Simulation summary

When a single H dopant replacing a host atom 5.2 Å under the Rh(110) surface (H sits at the side of the vacancy, whose formation is included) is calculated with BEEF-vdW on rescaled rev-vdW-DF2 geometries (remark: the same calculation in rev-vdW-DF2 missed its lab check on pure metals), the E_subst(H_Rh) relative to ½ H₂(g) and Rh(s) is 1.67 eV.
When polar orthorhombic HfO₂ (No. 29) with Y on 12.5% of cation sites, filling adjacent cation planes perpendicular to the b axis one after another, and compensating vacancies on 3.12% of O sites (stress-free, Hf28Y4O62 cell, single domain, axis 1 the long one and 3 along the polarization as counted from fluorite) is calculated with HSE06 hybrid DFT (remark: not checked against measurements), the 33 component of the piezoelectric strain tensor d is -1.2 pm/V, the 31 component of the piezoelectric strain tensor d is -2.4 pm/V, the 32 component of the piezoelectric strain tensor d is -1.8 pm/V, the 15 component of the piezoelectric strain tensor d is -1.9 pm/V, the 24 component of the piezoelectric strain tensor d is 5.8 pm/V and the piezoelectric strain coefficient d33,f of a laterally clamped film, along c is -2.40 pm/V.
We ran rev-vdW-DF2//r2SCAN+rVV10 on the etch step (*Si)(*SiH)2Si(NH2) + HCl(g) → (*Si)(*SiH)SiCl(NH2) + *SiH2 (HCl breaking the Si-Si chain bond) on H/Si(110) at a coverage of one H on every top-layer Si atom (1.25 nm² cell) (remark: r2SCAN+rVV10 missed its lab check on barriers) and found that its energy barrier from the adsorbed reactants to the transition state is 1.57 eV, its ΔETS vs. isolated reactants is 1.15 eV and its backward activation energy Ea,b is 0.38 eV.
When the aqueous oxidation of the Si-Si bond of Si(OSiH3)(SiH3)(OH)-SiH3 (a cluster model of silicon with oxygen) by peracetic acid (3 further explicit waters, etchant at 1 mol/L, multistep oxidation) is calculated with ωB97M-V/SMD//B3LYP-D4 (remark: this method missed its lab check; no saddle was found, so a constrained structure stands in for it), the relative electronic energy of TS1 (Si–O bond forming, separated reactants = 0) is -3.0 kJ/mol.